First-principles data

LiZnGaGeP2S2 (P2) by HSE06 -> cell volume per atom 20.1 Å³ per atom
Rb2Hg3Se2S2 (Pbcn) by HSE06 -> computed minimum vertical gap between the valence and conduction bands 2.40 eV
calcium magnesium aluminum carbide Ca4MgAl10C10 (C2/m) by r2SCAN -> net spin moment 0.00 μ_B/atom
chromium titanium oxide Cr2Ti2O7 (P-1) by r2SCAN+U -> energy of the lowest non-ferromagnetic order relative to the ferromagnetic state -14 meV per magnetic atom
barium niobium oxide Ba2NbO4 (I4/mmm) by r2SCAN -> largest atomic magnetic moment 0.30 μ_B, net magnetization 0.00 T, magnitude of the spin polarization at the Fermi level 0.00 %, energy of the lowest non-ferromagnetic order relative to the ferromagnetic state -9 meV per magnetic atom
irarsite (IrAsS) (P213), temperature: 300 by r2SCAN+rVV10 -> κL,c(300 K) from DFT (r2SCAN) + phonon BTE 39.17 W/(m K)
ZnBeVBO6 (C2) by r2SCAN -> computed energy band gap 2.45 eV
V8O15F (Pmm2) by r2SCAN+U -> density 4.62 g cm⁻³, energy relative to the most stable decomposition products 10 meV/atom, electronic density of states at the Fermi level N(EF) 0.11 per eV per atom
strontium gadolinium thorium arsenide SrGd2ThAs4 (P2/c) by HSE06 -> computed energy band gap 0.11 eV
NdNiGe3 (Cmmm) by r2SCAN -> transport spin polarisation Pt (negative for minority spin) 0.00 %, ωp,min over all directions 2.42 eV, ħω_p (largest principal component) 4.56 eV, resistivity–MFP product 22.4 10⁻¹⁶ Ω m², product of bulk resistivity and mean free path along the most favourable axis 16.7 10⁻¹⁶ Ω m², resistivity scaling figure of merit ρ0 × λ (worst axis) 54.8 10⁻¹⁶ Ω m²
intermetallic Na7Ca2Pd (Cmcm), (131) slab by r2SCAN -> work function φ 2.85 eV
barium indium oxide Ba4InO (Cmcm) by vdW-DF3-opt2 (remark: the magnetic order is undecided) -> net spin moment 0.17 μ_B/atom
barium manganese oxide Ba8Mn4O13 (C2) by r2SCAN+U -> largest atomic magnetic moment 3.85 μ_B, net magnetization 0.00 T, energy of the lowest non-ferromagnetic order relative to the ferromagnetic state -74.8 meV per magnetic atom
neodymium nickel manganese oxide Nd4NiMn3O12 (P-1) by r2SCAN+U -> shear modulus 77 GPa, Young modulus 202 GPa
Y5Si2Sb2 (Cmce) by r2SCAN -> spectral width of the hyperbolic region 0.00 eV, chroma in the L*a*b* color space 7, L* value 72, a* 1, yellowness (b*) 7, minimum plasma energy over polarizations 1.42 eV
zirconium vanadium germanide ZrVGe (I4/mmm) by r2SCAN -> E_form -0.76 eV atom⁻¹
lithium bismuth sulfide LiBiS2 (Fd-3m) by r2SCAN -> high-frequency dielectric constant 8.53, frequency of the lowest-lying optic mode at the zone centre 40 cm-1, highest Γ-point phonon frequency including LO–TO splitting 306 cm-1, average polar-mode frequency ⟨ω⟩ 66 cm-1
SiAsSe3 (R-3) by HSE06+D3 -> net spin moment 0.00 μ_B/atom
AlHSe (P42/mmc) by r2SCAN -> computed minimum vertical gap between the valence and conduction bands 2.12 eV
strontium calcium aluminum silicide SrCaAlSi2 (Pnma) by PBEsol -> E_form -0.39 eV atom⁻¹
L12 HfAl3 (Pm-3m) by r2SCAN -> shear modulus 74 GPa, Young modulus 182 GPa
In2TeSe4 (C2/m) by at 0 K, the Pockels tensor -> maximum rij^S 0.00 pm/V, clamped n³r/ε in the optimal direction (ε parallel to the applied field) 0.00 pm/V, maximum clamped electro-optic figure of merit n³r 0.00 pm/V
BN (P63/mmc) by r2SCAN -> E_form -1.38 eV atom⁻¹ [experiment: formation enthalpy -1.308 eV/atom (hexagonal, 298 K)]
bismuth niobium oxide Bi2Nb9O7 (I4mm) by r2SCAN -> cell volume per atom 15.4 Å³ per atom